First-principles data

crystal  symmetry  case  theory  result
tetragonal Sr2CaZnGaAsO4  P4/nmm  gap: HSE06, wavelength: 589, thickness: 500  r2SCAN with independent particles and HSE06's gap  absorption coefficient at 589 nm 0.60 per μm; limiting solar efficiency of a film 500 nm thick 18.3 %; electronic permittivity by independent particles 5.56
cubic cobalt scandium oxide (CoSc2O4)  Fd-3m  gap: HSE06, wavelength: 589, thickness: 500  r2SCAN+U with independent particles and HSE06's gap  absorption coefficient at 589 nm 0.00 per μm; limiting solar efficiency of a film 500 nm thick 0.0 %; electronic permittivity by independent particles 3.90; Abbe number 35.0
triclinic Li15CuNi4(PO4)8  P1  gap: HSE06, wavelength: 589, thickness: 500  r2SCAN+U with independent particles and HSE06's gap  absorption coefficient at 589 nm 0.00 per μm; limiting solar efficiency of a film 500 nm thick 3.0 %; electronic permittivity by independent particles 2.56; Abbe number 33.6